Calculated properties

According to r2SCAN+rVV10, SnPbO2 [P4mm] has a cell volume per atom of 18.4 Å³/atom.